Computed values

According to DFT (PBEsol), the potassium nickel palladium arsenide K₄NiPdAs₄ (C2/m) has a mass per unit volume of 3.873 g/cm3, an average nearest-neighbor distance ⟨d_NN⟩ of 2.735 Å, an a of 14.11 Å, a cell parameter along the b axis of 6.481 Å, a c of 5.827 Å and an angle β between the conventional lattice vectors a and c of 91.60 °.
According to DFT (PBEsol), Te₂TiO₆ (P2₁/c) has a mass per unit volume of 4.567 g/cm3, an average nearest-neighbor distance ⟨d_NN⟩ of 1.902 Å, an a of 5.375 Å, a cell parameter along the b axis of 6.874 Å, a c of 9.438 Å and an angle β between the conventional lattice vectors a and c of 123.7 °.
According to DFT (PBEsol), C11b MoSi₂ has a mass per unit volume of 6.338 g/cm3, an average nearest-neighbor distance ⟨d_NN⟩ of 2.587 Å and a mean nearest-neighbour (NN) distance of molybdenum for a coordination number of 10 of 2.604 Å. When it is measured, the density is 6.24 g/cm³ (C11, tetragonal, X-ray).
At the DFT (PBEsol) level, PbCd₅S₅Te (Cm) shows a mass per unit volume of 5.389 g/cm3, an average nearest-neighbor distance ⟨d_NN⟩ of 2.563 Å, an a of 14.46 Å, a cell parameter along the b axis of 4.257 Å, a c of 12.16 Å and an angle β between the conventional lattice vectors a and c of 119.4 °.
According to DFT (r2SCAN), the scandium niobium oxide ScNbO₄ (I4₁/a) has a mass per unit volume of 5.091 g/cm3, an average nearest-neighbor distance ⟨d_NN⟩ of 1.932 Å, an a of 5.006 Å, a c of 10.51 Å and a mean nearest-neighbour (NN) distance of niobium for a coordination number of 4 of 1.885 Å.
According to DFT (PBE), Al8PAs7 (Cm) has a mass per unit volume of 3.452 g/cm3, an average nearest-neighbor distance ⟨d_NN⟩ of 2.457 Å, an a of 13.37 Å, a cell parameter along the b axis of 4.034 Å, a c of 13.97 Å and an angle β between the conventional lattice vectors a and c of 100.0 °.
According to DFT (PBE), α-AlPO₄ has a mass per unit volume of 2.452 g/cm3, an average nearest-neighbor distance ⟨d_NN⟩ of 1.574 Å, an a of 5.061 Å, a c of 11.17 Å and a mean nearest-neighbour (NN) distance of phosphorus for a coordination number of 4 of 1.539 Å. Experimentally, it has a density of 2.56 g/cm³ (berlinite) and a = 4.942 Å (berlinite, 298 K, X-ray diffraction).
According to DFT (PBE), the hafnium zirconium titanium oxide HfZrTi₂O₈ (I4̄m2) has a mass per unit volume of 5.487 g/cm3, an average nearest-neighbor distance ⟨d_NN⟩ of 1.862 Å, an a of 6.823 Å, a c of 6.416 Å, a mean nearest-neighbour (NN) distance of zirconium for a coordination number of 8 of 2.258 Å and a mean nearest-neighbour (NN) distance of hafnium for a coordination number of 8 of 2.240 Å.